{"formula": "Rb3Nb2Br9", "sg": "P63/mmc", "xc": "r²SCAN+rVV10", "principal component of the electric field gradient at the niobium site [×10²¹ V/m²]": -9.67, "Nb quadrupolar asymmetry parameter η_Q": 0.02, "Nb quadrupolar coupling constant C_Q (absolute value) [MHz]": 74.8, "Nb NQR frequency ν_NQR (highest line) [MHz]": 12.5}
{"formula": "Li12Mg3Si4", "sg": "I-43d", "xc": "r2SCAN", "ε_2^inter(0.5 eV)": 13, "ε_2^inter(0.75 eV)": 26, "ε_2^inter(1 eV)": 31, "ε_2^inter(1.25 eV)": 11, "ε_2^inter(1.5 eV)": 9.9, "ε_2^inter(2 eV)": 25}